Simulation summary

A surface O atom (bonded to H and Si, and to Hf of the adsorbate; 0.2 Å below the adsorbate-free surface's top heavy atom) beside intact adsorbed HfF4 on surface of dried amorphous SiO₂, with exposed Si atoms under strain and 1.4 free OH per square nanometre (coverage 0.69 per nm²) was studied in r²SCAN ΔSCF on r²SCAN+rVV10 geometries (remark: its lab check passed, but had no case like this; one small patch, and a learned potential made the glass; the surface is metastable, as it has a lower form; partly dissociated, with a bond stretched by over 18%; at best metastable, as a reacted form is lower), where its core-level O 1s binding energy (from the vacuum level of the adsorbate-free surface, calibrated to one measured line) equals 539.80 eV, its core-level O 1s binding-energy shift (relative to the substrate's own line) equals 1.63 eV, its initial-state part of the O 1s shift (relative to the substrate's own line) equals 1.18 eV and its final-state (screening) part of the O 1s shift (relative to the substrate's own line) equals 0.45 eV.